An isolated [001] nanowire with a diameter of 0.84 nm, made of ZrSi2 (Cmcm, No. 63) (12 atoms per repeat, as Zr4Si8, 300 K, current along the wire, by projection on atomic spheres) was studied in DFT-r2SCAN (remark: magnetic here, unlike the bulk, perhaps spuriously; another spin state competes), where its share of the ballistic conductance (on the undercoordinated atoms) equals 90.0 %.

Within DFT-r2SCAN, a freestanding 1.78 nm (110) film of ZrN (Fm-3m, No. 225) (11 atomic layers, 300 K, current along [1-10], by projection on atomic spheres) (remark: magnetic here, unlike the bulk, perhaps spuriously) is found to have a share of the ballistic conductance (layer 1 from the top, Zr/N) of 12.0 %, a share of the ballistic conductance (layer 2 from the top, Zr/N) of 6.4 %, a share of the ballistic conductance (layer 3 from the top, Zr/N) of 8.5 %, a share of the ballistic conductance (layer 4 from the top, Zr/N) of 9.6 %, a share of the ballistic conductance (layer 5 from the top, Zr/N) of 9.4 % and a share of the ballistic conductance (layer 6 from the top, Zr/N) of 8.3 %.

A freestanding 2.94 nm (110) film of MoSi2 (I4/mmm, No. 139) (13 atomic layers, with 5.6 F atoms/nm² adsorbed in an ordered layer on the top face, 300 K, current along [1-1-1], by projection on atomic spheres) was studied in DFT-r2SCAN, where its share of the ballistic conductance (layer 12 from the top, Mo/Si) equals 5.6 % and its share of the ballistic conductance (layer 13 from the top, Mo/Si) equals 28.7 %.

Within DFT-r2SCAN, a freestanding 1.1 nm (100) film of Al2Cu (I4/mcm, No. 140) (11 atomic layers, both faces Al-terminated and cut 1.09 Å above the next Al layer, with 3.5 Cl atoms/nm² adsorbed in an ordered layer on the top face, 300 K, current along [001], by projection on atomic spheres) (remark: partly reconstructed from the ideal cut) is found to have a share of the ballistic conductance (layer 6 from the top, Cu) of 15.6 %, a share of the ballistic conductance (layer 7 from the top, Al) of 6.1 %, a share of the ballistic conductance (layer 8 from the top, Al) of 6.2 %, a share of the ballistic conductance (layer 9 from the top, Cu) of 16.9 %, a share of the ballistic conductance (layer 10 from the top, Al) of 7.5 % and a share of the ballistic conductance (layer 11 from the top, Al) of 7.0 %.